Computed values

Task: estimate the DFT-LDA result for a freestanding sheet of ordered PtS0.5Se1.5 (biaxial in-plane strain ε = +2%) (remark: doubtful).
Answer: conduction band minimum below the vacuum level 4.33 eV

Q: What does DFT (PBEsol) give for rhombohedral IrCo (R-3m)?
A: The a is 2.633 Å, the unit cell dimension c is 12.46 Å, the ρ is 16.73 g/cm3, the ⟨d_NN⟩ is 2.573 Å, the smallest first-neighbour distance of iridium is 2.573 Å and the longest Ir bond length in the first coordination shell is 2.633 Å.

Q: What does DFT (PBE) give for monoclinic FeTi2S2Se2 (C2/m) (pressurized to 10 GPa)?
A: The electronic DOS in a window of about ±0.2 eV centered on the Fermi energy is 0.522 states/eV per atom.

Q: What does HSE06 hybrid DFT give for a freestanding sheet of chromium oxybromide?
A: The conduction band minimum below the vacuum level is 3.94 eV.

Task: estimate the mBJ result for monoclinic GeSi2N4 (Cc) (ε_biax = -2.25% in the (001) plane).
Answer: electron effective mass 0.53 m0

Q: What does DFT (PBE) give for rhombohedral CaCeFe2O6 (R32) (pressurized to 2 GPa)?
A: The net magnetic moment μ is 0.53 Bohr magnetons per atom.

Task: estimate the GFN1-xTB (tight binding) result for hexagonal-diamond germanium (P63/mmc).
Answer: Voigt–Reuss–Hill shear modulus 32.34 GPa, modulus of elasticity (Hill average) 84.08 GPa, c11 117.6 GPa, c12 53.55 GPa, c13 39.37 GPa and c33 129.9 GPa
When Ge (Fd-3m) is measured, the shear modulus is 54.8 GPa. When Ge (cubic, Fd-3m) is measured, the Young's modulus is 130.3 GPa (298 K).

Q: What does DFT-LDA give for cubic Li2Sr (Fd-3m)?
A: The frequency of the lowest Γ-point optical mode (negative values denote imaginary frequencies) is 103.2 cm^-1.